{"compound": "monoclinic HfO2", "space_group": "P21/c", "system": "La on Hf's site next to a vacancy of O, on the O site with 3 Hf neighbours at a mean 2.08 Å, net spin 1 μB at charge 0 and 0 μB at charge -1", "method": "DD-r²SCAN", "remark": "the host also self-traps holes; such values missed their lab check", "free-to-bound emission linewidth at 0 K (hole capture in charge state -1) [eV]": 0.48}